DFT results

Calculations on TlSbF4 in C2 (-2% biaxial strain in the (001) plane) with WC yield a theoretical lowest direct bandgap of 4.263 eV.
With PBEsol, we obtain for Cs$_{2}$SCl$_{6}$ in Fm$\bar{3}$m a volume of 29.1 A^3/atom.
Calculations on Sr2Ca2SbBiO in I4mm (+2% uniaxial strain along [001]) with r2SCAN yield an average transverse strain of -0.348 %.
Calculations on Y$_{2}$Cu$_{2}$Ga in Cmmm with r2SCAN (remark: without LO-TO splitting) yield a top zone-centre optical mode of 206 1/cm.
With HISS, we obtain for Cs$_{2}$AgRhH$_{6}$ in P$\bar{3}$m1 a theoretical bandgap of 4.07 eV.
Calculations on Y$_{2}$ZnPt$_{3}$ in R$\bar{3}$m (lattice parameters set to Y$_{2}$ZnNi$_{3}$ values) with rVV10 yield a mean density of states in a window of roughly ±0.2 eV centred on E$_{F}$ of 0.494 states/eV per atom.
With PBEsol, we obtain for Ga$_{3}$In$_{2}$S$_{2}$ in R$\bar{3}$m a mean density of states in a window of roughly ±0.2 eV centred on E$_{F}$ of 0.319 states/eV per atom.
With rVV10, we obtain for InSbSeTe$_{2}$ in C2/m (lattice parameters set to BiSbSeTe$_{2}$ values) a wavenumber of the lowest-lying optical phonon at the Brillouin zone centre (negative if imaginary) of 34.41 1/cm.
Calculations on Ba$_{2}$Ge$_{3}$Sn in Pmm2 with PBEsol+D3(BJ) yield a volume of 27.8 A^3/atom.
With PBEsol, we obtain for InGaAl2N4 in Amm2 an isotropic aggregate V$_{S}$ of 4.199 km/s and an elastic-constant Debye temperature T$_{D}$ of 610.9 K.
Calculations on AgCuAl$_{2}$Se$_{4}$ in I$\bar{4}$ with r2SCAN yield an effective mass of electrons of 0.16 m₀.
Calculations on Zn$_{3}$S$_{2}$Se in I$\bar{4}$m2 (biaxial ε$_{∥}$ = -1%, (100) plane) with BLYP+D3(BJ) yield an energy relative to the unstrained structure of 1.887 meV per atom and a mean biaxial stress (tension positive) of -1.276 GPa.
Calculations on Li2ZnSiS2Te2 in C2 with B3LYP yield a volume of 24.5 A^3/atom.
With CAM-B3LYP, we obtain for Mg$_{2}$SnSiAs$_{4}$ in I$\bar{4}$ a wavenumber of the lowest-lying optical phonon at the Brillouin zone centre (negative if imaginary) of 89.49 1/cm.
Calculations on Ta2WB2 in P4/mbm with PET-MAD-S 1.6 (machine-learned potential) yield a wavenumber of the lowest-lying optical phonon at the Brillouin zone centre (negative if imaginary) of 134.1 1/cm.
Calculations on Be$_{2}$TeO in P$\bar{4}$m2 with rSCAN (remark: doubtful: it includes the strain energy of another functional's geometry) yield a mixing enthalpy with respect to F$\bar{4}$3m BeTe and F$\bar{4}$3m BeO of 749.3 meV per atom.
Calculations on SrPd2SiAs in I4mm with SevenNet-0 (machine-learned potential) yield a wavenumber of the lowest-lying optical phonon at the Brillouin zone centre (negative if imaginary) of 45.64 1/cm.
Calculations on SrMgNBr in R$\bar{3}$m with r2SCAN+D3(BJ) yield a harmonic average of the effective mass of holes over crystal directions of 0.989 m₀.
Calculations on GePTe$_{3}$ in R$\bar{3}$ with rVV10 yield a G$_{Hill}$ of 11.61 GPa, an E$_{Hill}$ of 29.12 GPa, an elastic stiffness constant C$_{11}$ of 58.05 GPa, an elastic stiffness constant C$_{12}$ of 20.41 GPa, an elastic stiffness constant C$_{13}$ of 9.75 GPa and an elastic stiffness constant C$_{33}$ of 17.31 GPa.
With rev-vdW-DF2, we obtain for PSCl in P3m1 an effective mass of electrons of 0.68 m₀.
With RS-DDH, we obtain for CaZn$_{2}$As$_{2}$ in P$\bar{3}$m1 a theoretical bandgap of 0.97 eV.
Calculations on Li$_{2}$TlAsS$_{4}$ in I$\bar{4}$2m with PET-MAD-S 1.6 (machine-learned potential) yield a wavenumber of the lowest-lying optical phonon at the Brillouin zone centre (negative if imaginary) of 49.74 1/cm.
Calculations on SrMoF$_{6}$ in I4/m (-2% [110] uniaxial strain) with PBEsol yield a volume of 19.9 A^3/atom.
Calculations on Ag2SnTeO6 in R3 with RS-DDH+SOC yield a theoretical bandgap of 2.41 eV.